interstitial Rh in amorphous Zn2SiO4, E_F at midgap by DD-PBE0 on r²SCAN geometries (remark: not checked against measurements; a learned potential made the glass) => stable charge state q 3 e
Si (silicon) in Fd-3m, vacancy-type Frank partial with interstitial F at its core,, Burgers vector 1/3⟨111⟩, line along ⟨110⟩, fault plane (111), core structure: 5/7 ring, with every atom fourfold, one defect per 15.4 Å of line by HSE06 on r²SCAN geometries (remark: not checked against measurements) => lowest-formation-energy charge state in the dislocation core, E_F at midgap 1 e, ground-state charge of the defect in bulk material away from the dislocation, E_F at the middle of the band gap 1 e, charge transition level ε(+1/-1) at the dislocation core, relative to the bulk VBM 0.81 eV, charge transition level ε(+1/-1) in the bulk, relative to the VBM 0.83 eV
interstitial Mg in amorphous Ga2O3, E_F at midgap by HSE06 on r²SCAN geometries (remark: not checked against measurements; a learned potential made the glass) => stable charge state q 2 e
interstitial Ge in amorphous Ta3N5, E_F at midgap by DD-PBE0 on r²SCAN geometries (remark: not checked against measurements; a learned potential made the glass) => stable charge state q 4 e
an extra W atom in amorphous GeSe, Fermi level at mid-gap by DFT (r2SCAN) (remark: not checked against measurements; a learned potential made the glass; no lower charge was tried) => stable charge state q 0.00 e
interstitial Ni in low-density vitreous SiO2, E_F at midgap by DD-PBE0 on r²SCAN geometries (remark: not checked against measurements; the glass is a bond-switching model; a higher charge may be more stable) => stable charge state q 1 e
added Ti atom in a-SiN:H (H content 20 at.%), E_F at midgap by DD-PBE0 on r²SCAN geometries (remark: not checked against measurements; the glass is a bond-switching model; no lower charge was tried) => stable charge state q 1 e
interstitial Ir in amorphous Al2SiO5, E_F at midgap by PBEsol on r²SCAN geometries (remark: not checked against measurements; a learned potential made the glass) => stable charge state q 1 e
SiC in P63mc, interstitial He at the Si core of the Frank partial of vacancy type, 4H polytype, Burgers vector 1/4[0001], line along ⟨11-20⟩, fault plane (0001), lowest core structure found, one defect per 12.3 Å of line by HSE06 on r²SCAN geometries (remark: not checked against measurements) => lowest-formation-energy charge state in the dislocation core, E_F at midgap 0.00 e, ground-state charge of the defect in bulk material away from the dislocation, E_F at the middle of the band gap 0.00 e, charge transition level ε(+2/0) at the dislocation core, relative to the bulk VBM 0.83 eV
borosilicate glass with 4 B per 15 Si and one extra Rh atom, E_F at midgap by DFT (r2SCAN) (remark: not checked against measurements; the glass is a bond-switching model) => stable charge state q 1 e
InP (indium phosphide) in F-43m, substitutional Ni on the In site at the P-core 90° Shockley partial, Burgers vector 1/6⟨112⟩, line along ⟨110⟩, glide plane (111), core structure: glide set, with the double-period reconstruction, one defect per 16.7 Å of line by HSE06 on r²SCAN geometries (remark: not checked against measurements) => lowest-formation-energy charge state in the dislocation core, E_F at midgap -1 e, ground-state charge of the defect in bulk material away from the dislocation, E_F at the middle of the band gap -1 e, charge transition level ε(0/-1) in the bulk, relative to the VBM 0.23 eV
one additional Ni atom in a densified amorphous SiO2 network, E_F at midgap by HSE06 on r²SCAN geometries (remark: not checked against measurements; the glass is a bond-switching model) => stable charge state q 1 e
interstitial La in low-density vitreous SiO2, E_F at midgap by HSE06 on r²SCAN geometries (remark: not checked against measurements; the glass is a bond-switching model; a higher charge may be more stable) => stable charge state q 1 e
an extra Mo atom in amorphous SiO2 of low density, Fermi level at mid-gap by PBEsol on r²SCAN geometries (remark: not checked against measurements; the glass is a bond-switching model; a higher charge may be more stable) => stable charge state q 1 e
an extra Ta atom in amorphous InGaZnO4, Fermi level at mid-gap by r²SCAN+rVV10 on r²SCAN geometries (remark: not checked against measurements; a learned potential made the glass; the cell was lower at charge +4, which isn't counted) => stable charge state q 5 e
Ge (germanium) in Fd-3m, palladium impurity on a germanium site at a pure-edge Lomer dislocation, Burgers vector 1/2⟨110⟩, line along ⟨110⟩, glide plane (001), core structure: 5/7 ring, one defect per 16.1 Å of line by HSE06 on r²SCAN geometries (remark: not checked against measurements; an electronic state is unsure; the crystal between the cell's cores is strongly sheared) => ground-state charge of the core-segregated defect, Fermi level 12% of the gap above the valence band edge 0.00 e, most stable charge state in the bulk with the Fermi level 12% of the way up the gap 0.00 e, charge transition level ε(+1/0) in the bulk, relative to the VBM 0.07 eV, charge transition level ε(0/-1) in the bulk, relative to the VBM 0.44 eV, charge transition level ε(-1/-2) in the bulk, relative to the VBM 0.65 eV